First-principles data

Task: estimate the r²SCAN result for Hf3NiIr2ZnGa2 (Amm2).
Answer: theoretical bandgap 0.00 eV

Task: estimate the HSE06 result for PbH2F6 (C2/c, no. 15).
Answer: theoretical bandgap 4.36 eV

Q: What does HSE06 give for Na2AgRhBr6 (R3)?
A: The theoretical bandgap is 2.32 eV.

Q: What does r2SCAN+rVV10 give for (NO)(SO3Cl) (P2_1/c, no. 14)?
A: The theoretical bandgap is 2.22 eV.

Q: What does HSE06 give for Zn2MnWO6 (P2_1/c, no. 14)?
A: The theoretical bandgap is 2.63 eV.

Q: What does GW (G0W0 from r2SCAN) give for ordered ZnGe0.5Si0.5As2 (I-4, no. 82)?
A: The theoretical bandgap is 1.50 eV.

Task: estimate the HSE06 result for C6H7ClN2O2 (P-1).
Answer: theoretical bandgap 4.01 eV

Task: estimate the HSE06 result for RbAlF4 (rubidium tetrafluoroaluminate) (P4/mmm, no. 123).
Answer: theoretical bandgap 9.41 eV